Simulation summary

initially clean RuAl(110) after adsorption of 4.0 I atoms per nm², 1.00 nm² cell by r2SCAN+rVV10 (remark: r2SCAN+rVV10's magnetism here may be an artefact) → avg. Bader partial charge prior to modification, surface Ru binding 1 added I -1.83 e, q_Ru from Bader analysis, averaged over surface Ru with 1 bonded added I, after modification -1.69 e, d_bb(Ru–Al), mean over intact back bonds, before modification, surface Ru bonded to 1 added I 2.577 Å, post-modification average Ru–Al back-bond distance (unbroken bonds) at surface Ru sites with 1 added I 2.593 Å